Calculated properties

CH3CH(CH3)OH on Mo(110) precovered with 1.7 ethylbenzene molecules per nm², 1.75 nm² cell, PhEt: ethylbenzene / rev-vdW-DF2 (remark: the search may have missed a lower arrangement of the layer) / shortest bond from adsorbate O to surface Mo 2.38 Å / longest C-C bond length within the adsorbate 1.52 Å / C-O bond length within the adsorbate 1.46 Å